{"compound": "orthorhombic Pt3SiGe", "space_group": "Cmcm", "method": "r2SCAN", "mean nearest-neighbour (NN) distance of silicon for a coordination number of 7 [Å]": 2.495}